HSE06 at r2SCAN's lattice run on cubic CaF2 in Fm-3m, no. 225, vacancy–oxygen defect pair (V_{F}–O_{F}), charge 0, C2v symmetry, local vibrational mode: the 2nd highest of 3 (remark: may lie within the host's longitudinal optical band) finished: harmonic wavenumber = 457 cm-1
r2SCAN+rVV10 run on atomic F adsorbed on bare RuAl(110), coverage 1.00 per nm² (remark: this method missed its lab check) finished: adsorption energy (negative if bound) = -4.63 eV, adsorption energy (against half a free F2 molecule) = -3.77 eV